According to rVV10, GeSeS (space group P2/m) has a lowest optical phonon frequency at Γ (imaginary shown as negative) of 75.04 cm^-1.
According to r2SCAN, β-Y2Si2O7 (space group C2/m) (under biaxial strain of +1% in the (001) plane) has a lowest optical phonon frequency at Γ (imaginary shown as negative) of 108.2 cm^-1, a direction-averaged optical dielectric constant of 3.059 and an orientationally averaged refractive index in the long-wavelength limit of 1.749. When unstrained Y2Si2O7 (phase not stated) is measured, the refractive index is 1.731 (at 589 nm, least principal value).
At the r2SCAN+rVV10 level, C (space group R-3m) (applied [1-100]–[0001] shear of +3.6%) shows a lowest optical phonon frequency at Γ (imaginary shown as negative) of 31.97 cm^-1.
According to PBEsol, SnZnS2 (space group R-3m) has a lowest optical phonon frequency at Γ (imaginary shown as negative) of -34.71 cm^-1.